Simulation summary

When the aqueous cleavage of the Si-N bond of Si(NH2)3-NHSiH3 (a cluster model of silicon nitride) by F⁻ (3 further explicit waters, etchant at 1 mol/L, associative path) is calculated with PBE0-D3(BJ)/SMD//B3LYP-D4 (remark: this method missed its lab check; ωB97M-V's Si-N barriers are far below those from measured etch rates), the overall free-energy barrier ΔG‡ (25 °C, largest climb from the reactants or any earlier minimum) is 85.6 kJ/mol and the log10 of the per-bond transition state theory rate in s⁻¹ at 25 °C in 1 M etchant is -2.2.
When the aqueous Ge(OH)F2-OGe(OH)3 + HF reaction (Ge–O cleavage, GeO2 cluster model) (3 further explicit waters, etchant at 1 mol/L, associative path) is calculated with PBE0-D3(BJ)/SMD//B3LYP-D4 (remark: this method missed its lab check), the free energy of activation ΔG_act (25 °C, max. rise from reactants or any prior minimum, even off-path) is 36.4 kJ/mol and the log10 of the per-bond transition state theory rate in s⁻¹ at 25 °C in 1 M etchant is 6.4.
When Ge(OH)3-OSi(OH)3 + H2O (aqueous Ge–O cleavage, SiGe oxide cluster model) (3 further explicit waters, in pure water, an alternative to the lowest path found, associative path) is calculated with ωB97M-V/SMD//B3LYP-D4 (remark: this method missed its lab check), the overall free-energy barrier ΔG‡ (25 °C, largest climb from the reactants or any earlier minimum) is 50.1 kJ/mol.
We ran r2SCAN-D4/SMD//B3LYP-D4 on the aqueous cleavage of the Si-N bond of Si(OH)3-NHSiH3 (a cluster model of silicon nitride) by NH2OH (by its O) (3 further explicit waters, etchant at 1 mol/L, associative path) (remark: this method missed its lab check; ωB97M-V's Si-N barriers are far below those from measured etch rates) and found that its overall free-energy barrier ΔG‡ (25 °C, largest climb from the reactants or any earlier minimum) is 68.7 kJ/mol and its log10 of the per-bond transition state theory rate in s⁻¹ at 25 °C in 1 M etchant is 0.8.
When the oxidative reaction of CH3C(O)OOH with the Ge–Ge linkage of Ge(GeH3)F2–GeH3 (a molecular model of germanium) in aqueous medium (3 further explicit waters, etchant at 1 mol/L, an alternative to the lowest path found, one-step oxidation) is calculated with ωB97M-V/C-PCM//B3LYP-D4 (remark: this method missed its lab check; ωB97M-V's barriers for Ge and SiGe are far above those from measured etch rates), the overall free-energy barrier ΔG‡ (25 °C, largest climb from the reactants or any earlier minimum) is 123.5 kJ/mol.
We ran PBE0-D3(BJ)/SMD//B3LYP-D4 on the aqueous Si(OSiH3)2(OH)-OSiH3 + H2SO4 reaction (Si–O cleavage, SiO2 cluster model) (3 further explicit waters, etchant at 1 mol/L, its parts already together, associative path) (remark: this method missed its lab check) and found that its overall free-energy barrier ΔG‡ (25 °C, largest climb from the reactants or any earlier minimum) is 71.6 kJ/mol and its log10 of the pseudo-first-order Eyring rate constant per bond in s⁻¹ at 25 °C and 1 mol/L preassociated etchant is 0.3.
We ran ωB97M-V/C-PCM//B3LYP-D4 on the aqueous cleavage of the Si-N bond of SiF3-N(SiH3)2 (a cluster model of silicon nitride) by NH2OH (by its O) (3 further explicit waters, etchant at 1 mol/L, an alternative to the lowest path found, associative path) (remark: this method missed its lab check; ωB97M-V's Si-N barriers are far below those from measured etch rates) and found that its overall free-energy barrier ΔG‡ (25 °C, largest climb from the reactants or any earlier minimum) is 69.8 kJ/mol.
When the breaking of the Ge-O bond in a cluster model of SiGe oxide, GeF3-OSiH3, on reaction with HF in the aqueous phase (3 further explicit waters, etchant at 1 mol/L, associative path) is calculated with ωB97M-V/C-PCM//B3LYP-D4 (remark: this method missed its lab check), the overall free-energy barrier ΔG‡ (25 °C, largest climb from the reactants or any earlier minimum) is 47.2 kJ/mol and the log10 of the per-bond transition state theory rate in s⁻¹ at 25 °C in 1 M etchant is 4.5.
We ran PBE0-D3(BJ)/SMD//B3LYP-D4 on the oxidative reaction of CH3C(O)OOH with the Ge–Ge linkage of Ge(GeH3)2(OH)–GeH3 (a molecular model of germanium) in aqueous medium (3 further explicit waters, etchant at 1 mol/L, one-step oxidation) (remark: this method missed its lab check; B3LYP-D4 and ωB97M-V disagree, so the saddle may be misplaced; ωB97M-V's barriers for Ge and SiGe are far above those from measured etch rates) and found that its overall free-energy barrier ΔG‡ (25 °C, largest climb from the reactants or any earlier minimum) is 113.4 kJ/mol and its log10 of the per-bond transition state theory rate in s⁻¹ at 25 °C in 1 M etchant is -7.1.
When Ge-H bond cleavage in GeH2(SiH3)-H (SiGe cluster model) by aqueous OH⁻ (3 further explicit waters, etchant at 1 mol/L, an alternative to the lowest path found, direct path with no adduct) is calculated with PBE0-D3(BJ)/SMD//B3LYP-D4 (remark: this method missed its lab check; ωB97M-V's barriers for Ge and SiGe are far above those from measured etch rates), the overall free-energy barrier ΔG‡ (25 °C, largest climb from the reactants or any earlier minimum) is 130.0 kJ/mol.
When the breaking of the V-O bond in a cluster model of V2O5, VO(OH)2-OVO(OH)2, by HF with H3O⁺ participation in the aqueous phase (3 further explicit waters, etchant at 1 mol/L, its parts already together, a path on which the metal first binds the new group) is calculated with ωB97M-V/SMD//B3LYP-D4 (remark: this method missed its lab check; the metal has fewer neighbors than in many solids, so may react far more easily than its film; the metal may hold too few waters; ωB97M-V's barriers on metals are below measured ones; forms with a further bridge, which can be much lower, were left out), the overall free-energy barrier ΔG‡ (25 °C, largest climb from the reactants or any earlier minimum) is 44.8 kJ/mol and the log10 of the pseudo-first-order Eyring rate constant per bond in s⁻¹ at 25 °C and 1 mol/L preassociated etchant is 4.9.
When the aqueous cleavage of the Ga-As bond of Ga(OH)2(H2O)-AsH2 (a cluster model of GaAs) by H3PO4 (no further explicit waters, etchant at 1 mol/L, a path on which the metal first binds the new group) is calculated with LC-ωPBE-D3(BJ)/SMD//B3LYP-D4 (remark: this method missed its lab check; the metal has fewer neighbors than in many solids, so may react far more easily than its film; the metal may hold too few waters; ωB97M-V's barriers on metals are below measured ones), the overall free-energy barrier ΔG‡ (25 °C, largest climb from the reactants or any earlier minimum) is 57.5 kJ/mol and the log10 of the per-bond transition state theory rate in s⁻¹ at 25 °C in 1 M etchant is 2.7.
We ran ωB97M-V/SMD//B3LYP-D4 on the aqueous cleavage of the B-O bond of [B(OH)2(OOH)-OH]⁻ by H2O2 (keeping its O-O bond) (3 further explicit waters, etchant at 1 mol/L, dissociative path) (remark: this method missed its lab check) and found that its overall free-energy barrier ΔG‡ (25 °C, largest climb from the reactants or any earlier minimum) is 63.4 kJ/mol, its log10 of the per-bond transition state theory rate in s⁻¹ at 25 °C in 1 M etchant is 1.7 and its log k_2 (Eyring, per bond, k_2 in M⁻¹ s⁻¹, 25 °C, infinite dilution) is 1.7.
When the scission of the Si-N bond of Si(NHSiH3)(NH2)2-NH2 (a Si3N4 model cluster) by HF2⁻ in aqueous solution (3 further explicit waters, etchant at 1 mol/L, associative path) is calculated with ωB97M-V/C-PCM//B3LYP-D4 (remark: this method missed its lab check; ωB97M-V's Si-N barriers are far below those from measured etch rates), the overall free-energy barrier ΔG‡ (25 °C, largest climb from the reactants or any earlier minimum) is 47.4 kJ/mol and the log10 of the per-bond transition state theory rate in s⁻¹ at 25 °C in 1 M etchant is 4.5.
We ran ωB97M-V/SMD//B3LYP-D4 on Si-N bond breaking by 2 HF (aqueous, Si3N4 cluster model Si(OH)3-NH2) (3 further explicit waters, etchant at 1 mol/L, its parts already together, associative path) (remark: this method missed its lab check; ωB97M-V's Si-N barriers are far below those from measured etch rates) and found that its overall free-energy barrier ΔG‡ (25 °C, largest climb from the reactants or any earlier minimum) is 16.2 kJ/mol and its log10 of the pseudo-first-order Eyring rate constant per bond in s⁻¹ at 25 °C and 1 mol/L preassociated etchant is 9.9.
When the breaking of the Ge-O bond in Ge(OH)3-OH with HF2⁻ as the aqueous etching species (3 further explicit waters, etchant at 1 mol/L, associative path) is calculated with r2SCAN-D4/SMD//B3LYP-D4 (remark: this method missed its lab check), the overall free-energy barrier ΔG‡ (25 °C, largest climb from the reactants or any earlier minimum) is 22.9 kJ/mol and the log10 of the per-bond transition state theory rate in s⁻¹ at 25 °C in 1 M etchant is 8.8.
When Si–O scission in Si(OH)3-OH by H3PO4(aq) (3 further explicit waters, etchant at 1 mol/L, associative path) is calculated with PBE0-D3(BJ)/SMD//B3LYP-D4 (remark: this method missed its lab check), the overall free-energy barrier ΔG‡ (25 °C, largest climb from the reactants or any earlier minimum) is 56.8 kJ/mol and the log10 of the per-bond transition state theory rate in s⁻¹ at 25 °C in 1 M etchant is 2.8.
We ran r2SCAN-D4/SMD//B3LYP-D4 on the wet-etch step in which aqueous HF2⁻ breaks the Ge-O bond of the GeO2 cluster model GeF3-OGe(OH)3 (3 further explicit waters, etchant at 1 mol/L, associative path) (remark: this method missed its lab check) and found that its free energy of activation ΔG_act (25 °C, max. rise from reactants or any prior minimum, even off-path) is 49.4 kJ/mol and its log10 of the per-bond transition state theory rate in s⁻¹ at 25 °C in 1 M etchant is 4.1.
When HF2⁻ attack on the germanium model cluster Ge(GeH3)(OH)2-H in water with cleavage of the Ge–H bond (3 further explicit waters, etchant at 1 mol/L, associative path) is calculated with ωB97M-V/C-PCM//B3LYP-D4 (remark: this method missed its lab check; ωB97M-V's barriers for Ge and SiGe are far above those from measured etch rates), the overall free-energy barrier ΔG‡ (25 °C, largest climb from the reactants or any earlier minimum) is 110.8 kJ/mol and the log10 of the per-bond transition state theory rate in s⁻¹ at 25 °C in 1 M etchant is -6.6.
We ran PBE0-D3(BJ)/SMD//B3LYP-D4 on the aqueous cleavage of the Si-N bond of Si(NHSiH3)3-NH2 (a cluster model of silicon nitride) by HO2⁻ (keeping its O-O bond) (3 further explicit waters, etchant at 1 mol/L, associative path) (remark: this method missed its lab check; ωB97M-V's Si-N barriers are far below those from measured etch rates) and found that its overall free-energy barrier ΔG‡ (25 °C, largest climb from the reactants or any earlier minimum) is 55.8 kJ/mol and its log10 of the per-bond transition state theory rate in s⁻¹ at 25 °C in 1 M etchant is 3.0.
We ran LC-ωPBE-D3(BJ)/SMD//B3LYP-D4 on the Si–N bond-breaking reaction between NH3 and Si(OH)3-N(SiH3)2 (silicon nitride in the cluster approximation) under aqueous conditions (3 further explicit waters, etchant at 1 mol/L, associative path) (remark: this method missed its lab check; ωB97M-V's Si-N barriers are far below those from measured etch rates) and found that its overall free-energy barrier ΔG‡ (25 °C, largest climb from the reactants or any earlier minimum) is 116.1 kJ/mol and its log10 of the per-bond transition state theory rate in s⁻¹ at 25 °C in 1 M etchant is -7.5.
We ran PBE0-D3(BJ)/SMD//B3LYP-D4 on Ge-Ge bond cleavage by F⁻ in the germanium cluster model GeH(OH)2-GeH3 in water (3 further explicit waters, etchant at 1 mol/L, an alternative to the lowest path found, associative path) (remark: this method missed its lab check; ωB97M-V's barriers for Ge and SiGe are far above those from measured etch rates) and found that its overall free-energy barrier ΔG‡ (25 °C, largest climb from the reactants or any earlier minimum) is 118.4 kJ/mol.
When Si-H cleavage by HF2⁻(aq) in Si(OH)F2-H (3 further explicit waters, etchant at 1 mol/L, an alternative to the lowest path found, associative path) is calculated with DLPNO-CCSD(T)/CBS//B3LYP-D4 plus ωB97M-V/SMD solvation (remark: this method missed its lab check), the overall free-energy barrier ΔG‡ (25 °C, largest climb from the reactants or any earlier minimum) is 67.1 kJ/mol.
We ran LC-ωPBE-D3(BJ)/SMD//B3LYP-D4 on the aqueous cleavage of the Si-O bond of Si(OH)3-OAl(OH)2(H2O) (a cluster model of a silicate of Al) by acid hydrolysis with H3O⁺ (3 further explicit waters, etchant at 1 mol/L, an alternative to the lowest path found, associative path) (remark: this method missed its lab check; the metal has fewer neighbors than in many solids, so may react far more easily than its film; the metal may hold too few waters; forms with a further bridge, which can be much lower, were left out) and found that its overall free-energy barrier ΔG‡ (25 °C, largest climb from the reactants or any earlier minimum) is 79.3 kJ/mol.
When the aqueous Ge–Te oxidation reaction between Br2 and the GeH2(OH)–TeGeH3 molecular cluster model of GeTe (3 further explicit waters, etchant at 1 mol/L, an alternative to the lowest path found, multistep oxidation) is calculated with ωB97M-V/C-PCM//B3LYP-D4 (remark: this method missed its lab check; rough, as a constrained structure stands in for a saddle), the overall free-energy barrier ΔG‡ (25 °C, largest climb from the reactants or any earlier minimum) is 54.9 kJ/mol.
When the cleavage of the In–O bond by aqueous Cl⁻ in the In(OH)2(H2O)-OIn(OH)2(H2O) cluster model of In2O3 (3 further explicit waters, etchant at 1 mol/L, a path on which the metal first binds the new group) is calculated with PBE0-D3(BJ)/SMD//B3LYP-D4 (remark: this method missed its lab check; the metal has fewer neighbors than in many solids, so may react far more easily than its film; the metal may hold too few waters; ωB97M-V's barriers on metals are below measured ones; forms with a further bridge, which can be much lower, were left out), the overall free-energy barrier ΔG‡ (25 °C, largest climb from the reactants or any earlier minimum) is 34.7 kJ/mol and the log10 of the per-bond transition state theory rate in s⁻¹ at 25 °C in 1 M etchant is 6.7.
We ran ωB97M-V/SMD//B3LYP-D4 on hydrolysis of the Hf–O bond in the HfO2 cluster model Hf(OH)3-OHf(OH)3 by H2O in aqueous solution (3 further explicit waters, in pure water, hydrolysis) (remark: this method missed its lab check; the metal has fewer neighbors than in many solids, so may react far more easily than its film; the metal may hold too few waters; ωB97M-V's barriers on metals are below measured ones; forms with a further bridge, which can be much lower, were left out) and found that its overall free-energy barrier ΔG‡ (25 °C, largest climb from the reactants or any earlier minimum) is 65.8 kJ/mol and its lg(k/s⁻¹) per bond from Eyring theory in pure H2O at 25 °C is 1.3.
We ran LC-ωPBE-D3(BJ)/SMD//B3LYP-D4 on the aqueous cleavage of the Si-N bond of Si(NH2)3-NHSiH3 (a cluster model of silicon nitride) by water (helped by HF) (3 further explicit waters, etchant at 1 mol/L, associative path) (remark: this method missed its lab check; ωB97M-V's Si-N barriers are far below those from measured etch rates) and found that its overall free-energy barrier ΔG‡ (25 °C, largest climb from the reactants or any earlier minimum) is 31.7 kJ/mol and its log10 of the per-bond transition state theory rate in s⁻¹ at 25 °C in 1 M etchant is 7.2.
When hydrolysis of the Si–Ge bond in the SiGe cluster model SiH2F-GeH3 by H2O in aqueous solution (3 further explicit waters, in pure water, associative path) is calculated with ωB97M-V/SMD//B3LYP-D4 (remark: this method missed its lab check; ωB97M-V's barriers for Ge and SiGe are far above those from measured etch rates), the overall free-energy barrier ΔG‡ (25 °C, largest climb from the reactants or any earlier minimum) is 70.1 kJ/mol and the lg(k/s⁻¹) per bond from Eyring theory in pure H2O at 25 °C is 0.5.
When the aqueous cleavage of the Ge-Ge bond of Ge(GeH3)(OH)2-GeH3 (a cluster model of germanium) by acid hydrolysis with H3O⁺ (3 further explicit waters, etchant at 1 mol/L, direct path with no adduct) is calculated with ωB97M-V/SMD//B3LYP-D4 (remark: this method missed its lab check; probably too high, as the hydronium must stay beside the bond; ωB97M-V's barriers for Ge and SiGe are far above those from measured etch rates), the overall free-energy barrier ΔG‡ (25 °C, largest climb from the reactants or any earlier minimum) is 174.8 kJ/mol, the log10 of the per-bond transition state theory rate in s⁻¹ at 25 °C in 1 M etchant is -17.8 and the log k_2 (Eyring, per bond, k_2 in M⁻¹ s⁻¹, 25 °C, infinite dilution) is -17.8.
When the aqueous cleavage of the Ga-N bond of GaCl2(H2O)-NH2 (a cluster model of GaN) by OH⁻ (3 further explicit waters, etchant at 1 mol/L, hydrolysis) is calculated with LC-ωPBE-D3(BJ)/SMD//B3LYP-D4 (remark: this method missed its lab check; the metal has fewer neighbors than in many solids, so may react far more easily than its film; the metal may hold too few waters; ωB97M-V's barriers on metals are below measured ones), the overall free-energy barrier ΔG‡ (25 °C, largest climb from the reactants or any earlier minimum) is 27.0 kJ/mol and the log10 of the per-bond transition state theory rate in s⁻¹ at 25 °C in 1 M etchant is 8.1.
When the cleavage of the Si–F bond in Si(SiH3)3–F (a cluster model of halogen-etched silicon) by NH3 in aqueous solution (3 further explicit waters, etchant at 1 mol/L, associative path) is calculated with r2SCAN-D4/SMD//B3LYP-D4 (remark: this method missed its lab check), the overall free-energy barrier ΔG‡ (25 °C, largest climb from the reactants or any earlier minimum) is 76.8 kJ/mol and the log10 of the per-bond transition state theory rate in s⁻¹ at 25 °C in 1 M etchant is -0.7.